DFT results

zirconium platinum germanide (Zr₂PtGe) (P2₁/m) | DFT-LDA | density of states within about 0.2 eV of the Fermi level: 0.791 states/eV per atom
hafnium vanadium palladium telluride (HfVPd₃Te₁₀) (P1), neutral Te monovacancy (site 5 of 10), 30-atom cell, from the pure elements | DFT (PBEsol) | formation energy: 1.49 eV
O′3-type Na₃SbCo₂O₆, (010) surface, 9.1 Å film | DFT (PBEsol) | net magnetic moment: 0.50 μB/atom
intermetallic TaPd₉Zn₂ (P4/mmm), neutral Ta on the Zn site, 48-atom cell | r2SCAN meta-GGA | mean outward shift of the defect site's first shell of neighbours: -0.013 Å | largest shift of a host atom: 0.049 Å
antiperovskite MgCo₃C (Pm3̄m) | HISS | density of states within about 0.4 eV of the Fermi level: 0.462 states/eV per atom | spin polarisation near the Fermi level: -81.53 % | largest spin moment on one atom: 1.959 μB
intermetallic Co₂FeNi₆ (P1̄) | HSE06 hybrid DFT | calculated band gap: 0.00 eV
scandium indium nitride (ScIn₂N₃) (P3m1) | PET-MAD-S 1.6 (machine-learned potential) | shear modulus (Hill average): 51.16 GPa | Young's modulus (Hill average): 136.3 GPa | elastic constant C11: 225.2 GPa | elastic constant C12: 100.9 GPa | elastic constant C13: 80.83 GPa | elastic constant C33: 242.3 GPa
ScGeBiTe₄ (R3m) | rev-vdW-DF2 | formation energy: -0.54 eV/atom
strontium nickel oxide (SrNi₄O₈) (R3̄m), Si atom occupying an O lattice site (site 1 of 2), 1 in 16 | N12 | density of states within about 0.4 eV of the Fermi level: 0.663 states/eV per atom | spin polarisation near the Fermi level: -4.54 % | net spin moment of the cell: 2.762 μB | largest spin moment on one atom: 0.886 μB
intermetallic Ti₂Cu₂Al₁₁Ga (C2/m), middle pair | CHGNet 0.3.0 (machine-learned potential) (remark: doubtful: the cells may differ in a second way, such as a distortion that only some of them made, so their differences needn't come from the stated change) | interaction energy of the pair (negative for attraction): -0.009 eV
intermetallic VMn₅Ga₄ (P4/mmm), (110) surface, 8.0 Å film | DFT (PBEsol) (remark: doubtful) | mean distance to the nearest neighbour: 2.486 Å | distance between the film's outermost nuclei: 6.764 Å | shortest distance between two atoms: 2.402 Å
Sc3TiN4 (Cmmm), C substituting for N (next to 5 Sc and 1 Ti), 1 in 16 | r2SCAN meta-GGA | density of states within about 0.4 eV of the Fermi level: 0.162 states/eV per atom
In (I4/mmm), substitutional Li impurity, 1 in 32 | TM (remark: doubtful: it includes the strain energy of another functional's geometry) | substitution energy: -0.41 eV
Cs₄HClBr₂ (P2/m), neutral H monovacancy, 32-atom cell | r2SCAN meta-GGA | net spin moment of the cell: 1 μB | largest spin moment on one atom: 0.025 μB
intermetallic ScHfAl₄ (F4̄3m) | r2SCAN meta-GGA | density of states within about 0.4 eV of the Fermi level: 0.367 states/eV per atom
intermetallic MgYNiCu (F4̄3m) | sX-LDA | density of states within about 0.4 eV of the Fermi level: 0.550 states/eV per atom